Crystal & Symmetry & System & Functional & Result \\
\hline
CdBe2Se3 & Fdd2 & - & r2SCAN & largest linear electro-optic coefficient 1.36 pm/V; maximum electro-optic figure of merit n³r 19.7 pm/V; largest n³r divided by the dielectric constant along the field 2.22 pm/V \\
double perovskite Ba2ScTaO6 & Fm-3m & positive charge carriers (holes) & HSE06 + spin-orbit coupling & Seebeck coefficient α for a doping density of 1e+18/cm³ at 300 K 741 μV K⁻¹; Seebeck coefficient α for a doping density of 1e+19/cm³ at 300 K 543 μV K⁻¹; Seebeck coefficient α for a doping density of 1e+20/cm³ at 300 K 346 μV K⁻¹; Seebeck coefficient α for a doping density of 1e+21/cm³ at 300 K 161 μV K⁻¹ \\